Crystal, Space group, Theory, Volume [Å³/atom]
orthorhombic ordered BaSe0.8Te0.2, "Immm, #71", PET-OMat-S+D3(BJ) (machine-learned potential), 37